Calculated properties

formula; symmetry; case; method; remark; ΔE_sub [eV]
Al1 N2 Y1; P4̄m2, No. 115; Al-site Ge (Ge_Al), substituted fraction x = 1/8; DFT-r2SCAN; -; 3.45
YAgZrS4; Imma; Bi substituting for S (next to 1 Ag, 2 Y and 1 Zr), 1 in 16; r²SCAN+D3(BJ)-ATM; -; 4.18
Pt1 Rb2 Te2; C2/m, No. 12; Pt-site Bi (Bi_Pt), substituted fraction x = 1/7; DFT-r2SCAN; -; 1.15
1T-TiS2; P-3m1; Se substituting for Ti, 1 in 9; optB88-vdW; doubtful: it includes the strain energy of another functional's geometry; 5.19